Computed values

Compound & Symmetry & System & Functional & Result \\
\hline
AgHfF$_5$ & Immm & CB electrons & HSE06+SOC & peak relaxation-time-normalized power factor at 300 K 3.3 ×10¹⁰ W/(m K² s); peak relaxation-time-normalized power factor at 600 K 9.2 ×10¹⁰ W/(m K² s); peak relaxation-time-normalized power factor at 900 K 16 ×10¹⁰ W/(m K² s) \\
MgCuP & Pnma & electrons & HSE06+SOC & peak thermoelectric power factor per relaxation time at 900 K for a thermopower magnitude of 100 μV/K or more 24 ×10¹⁰ W/(m K² s) \\